{"compound": "gas-phase ion-pair formation e⁻ + Co(iPr-amd) → Co⁻ + iPr-amd⁺ (rearranged) + e⁻", "system": "iPr-amd: N,N'-diisopropylacetamidinato", "method": "B2GP-PLYP-D3(BJ)//ωB97X-D3(BJ)", "remark": "not checked against measurements; spin-contaminated; an electronic state is unsure", "thermochemical threshold E_th(0 K) [eV]": 7.18}
{"compound": "the gas-phase dissociative electron attachment e⁻ + ZrO → Zr + O⁻", "method": "PBE0-D3(BJ)//ωB97X-D3(BJ)", "remark": "not checked against measurements; a ground state's spin is unsure; an atom's spin-orbit lowering may be too small", "thermochemical threshold E_th(0 K) [eV]": 6.39}
{"compound": "gas-phase dissociative ionization e⁻ + AlF3(NHMe2) → AlF3 + HNMe2⁺ + 2 e⁻", "method": "B2GP-PLYP-D3(BJ)//ωB97X-D3(BJ)", "remark": "not checked against measurements", "thermochemical threshold E_th(0 K) [eV]": 10.12}
{"compound": "gas-phase dissociative ionization e⁻ + WMe6 → WMe5⁺ + CH3 + 2 e⁻", "method": "r2SCAN-D4//ωB97X-D3(BJ)", "remark": "not checked against measurements", "thermochemical threshold E_th(0 K) [eV]": 7.73}
{"compound": "dissociative electron attachment to gas-phase C2H5Br yielding H⁻ and CH3CHBr", "system": "parent molecule: bromoethane", "method": "B2GP-PLYP-D3(BJ)//ωB97X-D3(BJ)", "remark": "not checked against measurements", "thermochemical threshold E_th(0 K) [eV]": 3.58}
{"compound": "gas-phase DI channel e⁻ + IrH2Cl2 → 2e⁻ + IrHCl2⁺ + H", "method": "PBE0-D3(BJ)//ωB97X-D3(BJ)", "remark": "not checked against measurements", "thermochemical threshold E_th(0 K) [eV]": 12.23}
{"compound": "dipolar dissociation (DD) channel e⁻ + YBr2(NH2) → Br⁻ + [YBr(NH2)]⁺ + e⁻ (gas phase)", "method": "ωB97M-V//ωB97X-D3(BJ)", "remark": "not checked against measurements", "thermochemical threshold E_th(0 K) [eV]": 7.47}
{"compound": "dissociative (e,2e) ionization of gas-phase Co(SiCl3)(CO)4 to SiCl3⁺ and neutral Co(CO)4", "method": "B2GP-PLYP-D3(BJ)//ωB97X-D3(BJ)", "remark": "not checked against measurements; the double hybrid and the other functionals disagree; spin-contaminated", "thermochemical threshold E_th(0 K) [eV]": 12.21}
{"compound": "dissociative electron attachment to gas-phase CHFBr2 yielding Br⁻ and CHFBr", "method": "PBE0-D3(BJ)//ωB97X-D3(BJ)", "remark": "not checked against measurements", "thermochemical threshold E_th(0 K) [eV]": -0.55}
{"compound": "gas-phase dissociative electron attachment e⁻ + GeMeCl2 → GeMeCl⁻ + Cl", "method": "B2GP-PLYP-D3(BJ)//ωB97X-D3(BJ)", "remark": "not checked against measurements", "thermochemical threshold E_th(0 K) [eV]": 1.63}
{"compound": "gas-phase dissociative ionization e⁻ + Si2H5(NiPr2) → SiH3SiHN(CH(CH3)2)2 + H⁺ + 2 e⁻", "system": "parent molecule: (diisopropylamino)disilane", "method": "ωB97M-V//ωB97X-D3(BJ)", "remark": "not checked against measurements", "thermochemical threshold E_th(0 K) [eV]": 17.09}
{"compound": "gas-phase DEA channel W(NH2)2 + e⁻ → W(NH2) + NH2⁻", "method": "PBE0-D3(BJ)//ωB97X-D3(BJ)", "remark": "not checked against measurements; a ground state's spin is unsure", "thermochemical threshold E_th(0 K) [eV]": 3.59}